First-principles data

Crystal, Space group, Method, Remark, Mixing enthalpy with respect to Pmm2 GeSi3 and Pmm2 SnSi3 [meV atom⁻¹]
SnGeSi6, Pm, LDA+SOC, doubtful: it includes the strain energy of another functional's geometry, 8.848